Calculated properties

CaBi2FeO6 [R3] by r2SCAN+U shifted to the HSE06 gap => no(589 nm) 2.55, refractive index for 589 nm light polarised parallel to the c-axis 2.43
francium lithium magnesium telluride (FrLiMgTe2) [I-4m2] by r2SCAN+rVV10 shifted to the HSE06 gap => no(589 nm) 2.36, refractive index for 589 nm light polarised parallel to the c-axis 2.35
NaBiMoO4(SO4) [I-4] by r2SCAN shifted to the HSE06 gap + SOC => no(589 nm) 2.14, refractive index for 589 nm light polarised parallel to the c-axis 2.16
CsLi2BrCl2 [Cmcm] by r2SCAN+rVV10 shifted to the HSE06 gap => RI at 589 nm (along a) 1.66, refractive index along the b axis at 589 nm 1.65, refractive index for 589 nm light polarised parallel to the c-axis 1.67
Fr2Na2IrO4 [C2/m] by r2SCAN shifted to the HSE06 gap => RI at 589 nm (33° from the c axis) 2.06, RI at 589 nm (vibration direction 35° from b) 2.15, principal refractive index at 589 nm (10° from a) 2.22
TlAgSn2Cl6 [P1] by r2SCAN+rVV10 shifted to the HSE06 gap => RI at 589 nm (vibration direction 37° from b) 2.13, RI at 589 nm (vibration direction 53° from b) 2.16, RI at 589 nm (27° from the c axis) 2.23
Co3TeO6 [C2/c] by r2SCAN+U shifted to the HSE06 gap => principal refractive index at 589 nm (12° from a) 2.05, RI at 589 nm (17° from the c axis) 2.08, refractive index along the b axis at 589 nm 2.10
U(BH4)4 [Cmcm] by r2SCAN+rVV10 shifted to the HSE06 gap => RI at 589 nm (along a) 1.79, refractive index along the b axis at 589 nm 1.85, refractive index for 589 nm light polarised parallel to the c-axis 1.81
RbSnIO6 [P6322] by r2SCAN shifted to the HSE06 gap => no(589 nm) 1.75, refractive index for 589 nm light polarised parallel to the c-axis 1.70
sodium thallium neptunium chloride (NaTlNpCl5) [C2/c] by r2SCAN+rVV10 shifted to the HSE06 gap => RI at 589 nm (3° from the c axis) 1.73, refractive index along the b axis at 589 nm 1.76, principal refractive index at 589 nm (axis close to the bc-plane normal) 1.78
Li2PbSiSeS3 [Cm] by r2SCAN shifted to the HSE06 gap => refractive index along the b axis at 589 nm 2.73, principal refractive index at 589 nm (axis close to the bc-plane normal) 2.77, RI at 589 nm (10° from the c axis) 2.92
copper indium fluoride (CuInF5) [C2/c] by r2SCAN shifted to the HSE06 gap => refractive index along the b axis at 589 nm 1.47, principal refractive index at 589 nm (13° from a) 1.50, RI at 589 nm (34° from the c axis) 1.51